Computed values

GGA-PBEsol run on cubic Al7Ir [Fm-3m] finished: electronic DOS in a window of about ±0.2 eV centered on the Fermi energy = 0.396 states/eV per atom
HSE06 run on B2 RhFe [Pm-3m] finished: total magnetic moment per atom = 2.29 Bohr magnetons per atom; vs experimental value: saturation moment per atom = 1.85 μB (CsCl-type, polycrystal, 52.0 at.% Rh; high-temperature ferromagnetic phase, extrapolated to 0 K, magnetization)
HSE06 run on W5Mo3 [P4/mmm] (remark: doubtful) finished: electronic DOS in a window of about ±0.2 eV centered on the Fermi energy = 0.383 states/eV per atom
r²SCAN run on Nb10Pb7 [P-31m] finished: bulk modulus = 111 GPa
HSE06 run on orthorhombic FeLuGe2 [Cmcm] finished: electronic DOS in a window of about ±0.2 eV centered on the Fermi energy = 0.561 states/eV per atom
MACE-MPA-0 (machine-learned potential) run on monoclinic Mg3Cd3SSe5 [Cm] finished: ΔEf = -0.95 eV per atom
WC run on trigonal Rh2SrO6 [P-31m] finished: theoretical Eg = 0.00 eV
GGA-PBEsol run on rhombohedral Al3GaInSb5 [R3m], ε_biax = +1.5% in the (0001) plane finished: cell volume per atom = 30.9 Å³ per atom